First-principles data

At the PBEsol level, LaSb5O12 in R-3m (+2.4% biaxial strain in the (0001) plane, other dimensions held) (remark: doubtful) shows a hole mass (harmonic mean over directions) of 2.113 m_e.
At the PET-OMat-S (machine-learned potential) level, Ti3Nb2VN6 in Amm2 shows a volume of 9.9 Å³/atom.
At the SevenNet-l3i5 (machine-learned potential) level, cubic barium niobium ruthenium oxide Ba2NbRuO6 in Fm-3m shows an energy of formation of -2.34 eV/atom.
At the LDA+SOC level, rhombohedral bismuth scandium oxide BiScO3 in R3c (biaxially strained by -1% in the (0001) plane) shows a computed smallest direct gap of 2.745 eV.
According to PBEsol, cubic perovskite YAlO3 in Pm-3m (remark: without LO-TO splitting) has a top optical phonon of 797 cm-1.
At the PET-OMAD-S (machine-learned potential) level, double perovskite Ba2YTaO6 in Fm-3m shows a volume of 14.9 Å³/atom.
At the PBEsol level, rhombohedral cobalt nickel silicide Co3NiSi4 in R3 (biaxially strained by -2% in the (11-20) plane) shows a density of states within about 0.2 eV of the Fermi level of 0.379 states/eV per atom and a mean in-plane stress, positive in tension of -9.148 GPa.
At the PET-MAD-S 1.6 (machine-learned potential) level, NaAlSSe in R3m shows a volume of 25.6 Å³/atom.